{"formula": "amorphous InGaZnO4 (a-InGaZnO4)", "case": "O atom (bonded to 1 In, 1 Ga and 2 Zn; 3.89 Å from the defect) at interstitial H (charge -1; as a hydroxyl; nearest metals Ga at 2.5 Å, Ga at 2.7 Å, In at 2.8 Å, Ga at 3.2 Å and Zn at 3.2 Å)", "xc": "DFT-r2SCAN", "remark": "such values missed their lab check; a learned potential made the glass; it may ionize in a larger cell; metals trap two of the electrons, and in HSE06 such forms are almost never as stable as charge +1; includes a lasting rearrangement of the glass", "electric quadrupole coupling constant C_Q of the O-17 nucleus [MHz]": 3.26, "EFG tensor asymmetry": 0.84}
{"formula": "a-GaZnO (Ga:Zn = 5:1)", "case": "Ga atom (neighbours O at 1.84, 1.84 and 1.88 Å; H at 1.55 Å; nearest metal Zn at 3.01 Å; 1.55 Å from the defect) at an O vacancy holding one H (charge -1; as H on metal; the missing O was bonded to 2 Ga and 2 Zn; nearest metals Ga at 1.4 Å, Ga at 1.7 Å, Ga at 2.1 Å, Ga at 3.0 Å and Ga at 3.6 Å)", "xc": "HSE06 ΔSCF on r2SCAN geometries", "remark": "not checked against measurements; a learned potential made the glass; metals trap two of the electrons, and in HSE06 such forms are almost never as stable as charge +1; without the cell's charged background, about 0.2 eV higher per unit of positive charge", "gallium 2p core-level binding energy minus its mean value in the film without defects [eV]": -0.34}
{"formula": "amorphous InGaZnO_x (In/Ga/Zn molar ratio 5/1/3)", "case": "O atom (bonded to 2 In, 1 Ga and 1 Zn at 1.92 to 2.21 Å), undefected host, quenched structure no. 4", "xc": "DFT-r2SCAN", "remark": "such values missed their lab check; a learned potential made the glass", "electric quadrupole coupling constant C_Q of the O-17 nucleus [MHz]": 1.55, "EFG tensor asymmetry": 0.49}
{"formula": "O DB with two Al back bonds near the amorphous Al2O3/monolayer MoS2 interface", "case": "a-Al2O3 side of interface 2, d = 2.1 Å", "xc": "HSE06+D3(BJ)", "remark": "one site in one model; shallow levels aren't counted", "stable charge q (EF at the ML MoS2 VBM) [e]": 0.00, "energetically most favourable defect charge with the Fermi level at the CB edge of a single MoS2 layer [e]": -1}
{"formula": "Bernal-stacked bilayer BN in the parallel Ab Bc configuration", "case": "strain: -2% biaxial, stacking order: bottom → top, anions: uppercase", "xc": "r2SCAN+rVV10", "remark": "not checked against measurements", "valence band maximum at the K point with respect to the top-surface vacuum level [eV]": -5.894, "share of the VBM partial charge density in layer 1 from the bottom [%]": 100, "share of the VBM partial charge density in layer 2 from the bottom [%]": 0.00}
{"formula": "adsorbed Si2Cl6 on CH3-terminated amorphous SiO2, with 4.1 CH3 per nm² bonded to surface Si", "case": "molecular adsorbate, areal density 0.69 nm⁻²", "xc": "rev-vdW-DF2//r2SCAN+rVV10", "remark": "not checked against measurements; one small patch, and a learned potential made the glass", "adsorption energy, negative when adsorption is favourable [eV]": -0.48}
{"formula": "m-Hf0.5Zr0.5O2 (space group P21/c) with substitutional La at 3.12% and Y at 3.12% of cation sites plus charge-compensating vacancies at 1.56% of O sites", "case": "no applied stress, one SQS realization with cell contents Hf15Zr15LaYO63", "xc": "DFT-HSE06", "remark": "not checked against measurements", "shortest pseudocubic lattice parameter [Å]": 5.161, "intermediate pseudocubic lattice parameter [Å]": 5.210, "length of the longest pseudocubic cell edge [Å]": 5.333}
{"formula": "gaseous HfCp(OH)3⁻", "case": "doublet, anion of: (cyclopentadienyl)trihydroxohafnium", "xc": "ωB97X-D3(BJ)", "remark": "the ion is at best metastable", "Hirshfeld charge of the hafnium atom [e]": 0.43, "Hirshfeld fragment charge of Cp [e]": -0.40, "minimum Hirshfeld charge of any OH ligand [e]": -0.35, "highest sum of O and H Hirshfeld charges within one hydroxo ligand [e]": -0.33, "unpaired spin population on hafnium from Hirshfeld analysis": 0.77, "Hirshfeld spin density on the cyclopentadienyl ligand": 0.16}
{"formula": "gaseous Al(MeCp)Me", "case": "name: methyl(methylcyclopentadienyl)aluminium", "xc": "binary-encounter-Bethe (BEB) theory on Hartree-Fock orbitals with an ωB97M-V threshold", "remark": "not checked against measurements", "σ_ion (total, electron impact, 50 eV) [Å²]": 19.3, "σ_ion (total, electron impact, 70 eV) [Å²]": 19.9, "σ_ion (total, electron impact, 100 eV) [Å²]": 19.0, "σ_ion (total, electron impact, 200 eV) [Å²]": 14.7, "σ_ion (total, electron impact, 500 eV) [Å²]": 8.46, "σ_ion (total, electron impact, 1000 eV) [Å²]": 5.09}
{"formula": "the reaction Ru(PhEt)(chd)* → Ru(PhEt)* + chd* on Ru(0001) precovered with 7.5 NH per nm²", "case": "1.59 nm² cell, PhEt: ethylbenzene, chd: 1,3-cyclohexadiene", "xc": "optB88-vdW//rev-vdW-DF2", "remark": "the same calculation in rev-vdW-DF2 missed its lab check on clean surfaces' barriers; DFT didn't follow the whole path", "Ea from the adsorbed reactant [eV]": 2.04, "apparent activation barrier, referenced to the gas-phase reactant [eV]": 0.82}
{"formula": "H_i near the a-HfO2/a-InGaZn4O7 interface", "case": "distance to interface 2 = 5.8 Å, in a-HfO2, CN(O) = 1 at q = +1, CN(Hf) = 2 at q = -1", "xc": "DFT-HSE06", "remark": "one site in one model; one charge is only metastable; its depth differs with its charge; this method missed its lab check", "defect level (+1/-1) above EV of a-HfO2 [eV]": 3.87, "E_CBM(a-HfO2) − ε(+1/-1) [eV]": 1.68}
{"formula": "second intermediate in the aqueous cleavage of the Si-O bond of SiF3-OSi(OH)3 (a cluster model of SiO2) by HF with HCl", "case": "3 further explicit waters, etchant at 1 mol/L, its parts already together, associative path; at this point: adduct", "xc": "ωB97M-V/SMD//B3LYP-D4", "Wiberg index of the scissile Si–O bond to the leaving group": 0.53, "intrinsic atomic orbital partial charge on the central silicon atom [e]": 1.98, "q_IAO(leaving O) [e]": -0.98}
{"formula": "aqueous equilibrium [NiCl3(H2O)3]⁻ ⇌ [NiCl3(OH)(H2O)]²⁻ + H2O + H⁺", "xc": "ωB97M-V/SMD//B3LYP-D4 with no outer waters and a literature proton hydration energy", "remark": "this method missed its lab check; the method's mean absolute error on like measurements is 4.1 log units; a species may have a lower form", "acid dissociation exponent at 25 °C": 15.0, "ΔrG⦵(25 °C) [kJ mol⁻¹]": 85.6}
{"formula": "clean tantalum (110) versus OH-terminated amorphous SiO2 (4.1 OH/nm²)", "case": "initial uptake of MoCl5 with no inhibitor, gas-phase precursor at a pressure of 10 Pa", "xc": "transition-state theory on optB88-vdW//r2SCAN+rVV10 (no better than guessing on published processes)", "remark": "r2SCAN+rVV10 missed its lab check on sticking probabilities; first steps on ideal surfaces, not a film's selectivity; one patch of a glass that a learned potential made; the slab has a lower form; this approach missed its lab check on selectivity; uptake on SiO2 may be too low; uptake on Ta(110) may be too high", "log10 of the relative uptake rate on Ta(110) versus SiO2 at 250 °C": 0.0, "log10 of the relative uptake rate on Ta(110) versus SiO2 at 400 °C": 0.4, "log10 of the relative uptake rate on Ta(110) versus SiO2 at 550 °C": 1.0}
{"formula": "HCl* → Cl* + H* on the Si-terminated IrSi(011) surface (b < a < c setting)", "xc": "RPBE//rev-vdW-DF2", "Ea from the adsorbed reactant [eV]": 0.23, "apparent activation barrier, referenced to the gas-phase reactant [eV]": 0.22}
{"formula": "a free-standing (101) film of 6 cation layers cut from tetragonal (P42/nmc) Hf0.5Zr0.5O2", "case": "indexed on a 3.6 × 3.6 × 5.2 Å cell, Hf and Zr in alternate planes, with 2 H2O taken up on each face per 45 Å² cell", "xc": "r2SCAN+rVV10", "remark": "not checked against measurements; sensitive to the arrangement of H", "d_1,2 (cation layers numbered from the higher-E_vac surface) [Å]": 3.026, "d_2,3 (cation layers numbered from the higher-E_vac surface) [Å]": 2.969, "d_3,4 (cation layers numbered from the higher-E_vac surface) [Å]": 2.960, "d_4,5 (cation layers numbered from the higher-E_vac surface) [Å]": 2.967, "d_5,6 (cation layers numbered from the higher-E_vac surface) [Å]": 3.030}